Calculated properties

DFT-HSE06 gives Cs2HOCl (P2_1/m) a calculated electronic band gap of 5.04 eV.